Computed values

ScVO₄ (P2/c) | DFT-r2SCAN | minimum V–neighbor distance d_min 1.716 angstrom